{"compound": "4H-silicon carbide", "system": "K on the Si site (K_Si), 4H, Si(k) site, charge state +1, 2 unpaired electrons", "method": "hybrid DFT (HSE06)", "remark": "from a small supercell, whose images affect the defect strongly", "d(K–C) for the 4 closest C atoms [Å]": 2.32, "K–C bond-stretching force constant (4 nearest C neighbours) [eV/Å²]": 6.3}